Within r²SCAN+rVV10, perovskite BaZrO3 with 6 Ca for Ba in 8 formula units (one quasi-random cell, stress-free, space group P42mc) (remark: not checked against measurements) is found to have a largest displacement of O from its ideal site of 0.62 Å.

Within r²SCAN+rVV10, perovskite SrTiO3 with 1 Ba for Sr in 8 formula units (stress-free, space group R3m) (remark: not checked against measurements) is found to have a largest displacement of O from its ideal site of 0.04 Å.

perovskite BaTiO3 with 2 Ta for Ti and 1 Ba vacancy in 8 formula units (lowest arrangement found, stress-free, space group Cm) was studied in r²SCAN+rVV10 (remark: not checked against measurements), where its largest displacement of O from its ideal site equals 0.08 Å.

Within r²SCAN+rVV10, Ruddlesden-Popper Sr3Ti2O7 with 2 Al for Ti and 1 O vacancy in 2 formula units (lowest arrangement found, stress-free, space group Cmmm) (remark: not checked against measurements) is found to have a largest displacement of O from its ideal site of 0.12 Å.

perovskite CaTiO3:Ta,N (1 Ta_Ti + 1 N_O per 8 f.u.) (stress-free P1 structure, lowest-energy arrangement identified) was studied in r²SCAN+rVV10 (remark: not checked against measurements), where its largest displacement of O from its ideal site equals 0.52 Å and its largest displacement of N from its ideal site equals 0.45 Å.

Within r²SCAN+rVV10, Ca-alloyed SrTiO3 perovskite with 4 Ca on the Sr sublattice per 8 formula units (one quasi-random cell, (001) film clamped to the lattice of LaNiO3, space group Pm) (remark: not checked against measurements; for one orientation of the dopants) is found to have a largest displacement of O from its ideal site of 0.41 Å.

Within r²SCAN+rVV10, Zr-alloyed SrTiO3 perovskite with 1 Zr on the Ti sublattice per 4 formula units (P1 phase, epitaxially strained in the (110) plane to match SrRuO3) (remark: not checked against measurements; for one orientation of the dopants) is found to have a largest displacement of O from its ideal site of 0.36 Å.

Within r²SCAN+rVV10, Ruddlesden-Popper Sr2TiO4 with 1 Pb for Sr in 4 formula units (stress-free, space group Cm) (remark: not checked against measurements) is found to have a largest displacement of O from its ideal site of 0.18 Å.